Calculations on wurtzite-type GaN with magnesium substituted on 12.5% and hafnium on 12.5% of the cation sites (stress-free, one quasi-random Ga36Mg6Hf6N48 cell, uniform polarization reversal through the layered hexagonal structure) with r2SCAN+rVV10 (remark: not checked against measurements) yield a polarization reversal barrier of 276.5 meV per formula unit, an energy difference between the reversed and initial states at fixed dopant positions of -2.2 meV per formula unit and a spontaneous polarization P_s (half the switched charge along c) of 123.2 μC/cm².

With r2SCAN, we obtain for wurtzite-type AlN with zinc substituted on 25% and vanadium on 12.5% of the cation sites (stress-free, one quasi-random Al30Zn12V6N48 cell, uniform polarization reversal through the layered hexagonal structure) (remark: not checked against measurements) a polarization reversal barrier of 193.1 meV per formula unit, an energy difference between the reversed and initial states at fixed dopant positions of -4.2 meV per formula unit and a spontaneous polarization P_s (half the switched charge along c) of 132.8 μC/cm².